Simulation summary

formula, symmetry, functional, result, observed
InGa2BSb4, No. 115, PET-OMat-S (machine-learned potential), ΔE_f 0.1 eV atom⁻¹, -
tetragonal calcium titanate, -, PBEsol, theoretical lowest direct band-gap energy E_dir 2.376 eV, "CaTiO3 (orthorhombic perovskite, Pnma): smallest direct gap 3.5 eV (Gamma-Gamma, approximate)"